Simulation summary

Within PBE, Cd6SeSTe4 (space group P3) is found to have a hole eff. mass (directional harmonic avg.) of 0.140 m_e.

Within r2SCAN, a 2D form of HfZrN2Br2 (uniaxial strain εyy = +6%, y in-plane and ⊥ shortest lattice vector) is found to have a hole eff. mass (directional harmonic avg.) of 1.574 m_e.

In5Al2N7 (space group C2) (biaxial ε∥ = -0.8%, (001) plane) was studied in PBEsol, where its hole eff. mass (directional harmonic avg.) equals 0.234 m_e, its ΔE vs. the undeformed cell equals 1.327 meV/atom and its ⟨σ∥⟩ (tension positive) equals -1.813 GPa.

Within PBEsol, InScB2S6 (space group R-3) is found to have a hole eff. mass (directional harmonic avg.) of 0.612 m_e.

Within rSCAN, a 2D form of cadmium bromide (constrained to the CdCl2 lattice) is found to have a hole eff. mass (directional harmonic avg.) of 0.701 m_e.

InGa2Sb2As (space group P3m1) (P = 6 GPa) was studied in LDA (remark: doubtful: the gap is so narrow that the bands may be inverted), where its hole eff. mass (directional harmonic avg.) equals 0.066 m_e.

Ruddlesden-Popper Sr2MnO4 (biaxial ε∥ = +1.6%, (001) plane) was studied in PBE, where its hole eff. mass (directional harmonic avg.) equals 2.195 m_e, its maximum local spin moment equals 2.621 μ_B, its ΔE vs. the undeformed cell equals 4.665 meV/atom and its ⟨σ∥⟩ (tension positive) equals 3.659 GPa. As measured, unstrained Sr2MnO4 (K2NiF4 type, I4/mmm) has an ordered moment of 2.42 μB (for Mn, along c, neutron diffraction).

cubic LaAlO3 (space group Pm-3m) (-0.5% biaxial strain in the (001) plane) was studied in PBE+D3(BJ) (remark: doubtful), where its hole eff. mass (directional harmonic avg.) equals 0.908 m_e.